Calculated properties

Calculations on Cd on Ga's site next to a vacancy of N in wurtzite GaN (P63mc) (charge +1, spin 1/2, about Cs symmetry, nucleus: Ga with 4 N at 1.93 to 1.98 Å, 5.45 Å from the atom with the most spin, mean of 2 alike) with DD-PBE0 on HSE06 geometries (remark: this charge is never the stable one) yield a quadrupole coupling eQVzz/h of ⁶⁹Ga of 10.6 MHz and a net spin on the atom (in its Voronoi cell) of 0.004 electrons.
With PBEsol on HSE06 geometries, we obtain for a Hg_Ga center in monoclinic gallium sesquioxide (charge 0, spin 1/2, on the Ga site with 6 O at a mean 2.00 Å, about C1 symmetry, nucleus: Ga with 4 O at 1.83 to 1.85 Å, 3.32 Å from the atom with the most spin) a quadrupole coupling eQVzz/h of ⁶⁹Ga of 14.0 MHz and a net spin on the atom (in its Voronoi cell) of 0.001 electrons.
With r2SCAN on HSE06 geometries, we obtain for a F_C-Ga_Si pair in 4H-carborundum (4H polytype, charge +1, spin 1/2, on the hexagonal site of Si and the quasi-cubic site of C, about C1 symmetry, nucleus: Ga with 3 C at 1.94 to 1.95 Å, part of the defect, 3.44 Å from the atom with the most spin) (remark: this charge is never the stable one) a quadrupole coupling eQVzz/h of ⁶⁹Ga of 109 MHz and a net spin on the atom (in its Voronoi cell) of 0.058 electrons.
Calculations on an Al_Hf-Ga_Hf pair in ordered Hf0.5Zr0.5O2 (Pc) (polar orthorhombic phase, Hf and Zr in alternate (001) planes, charge -1, spin 1/2, about C1 symmetry, nucleus: Ga with 4 O at 1.90 to 1.96 Å, part of the defect, 2.76 Å from the atom with the most spin) with DD-PBE0 on HSE06 geometries (remark: this charge is never the stable one) yield a quadrupole coupling eQVzz/h of ⁶⁹Ga of 23.7 MHz and a net spin on the atom (in its Voronoi cell) of -0.001 electrons.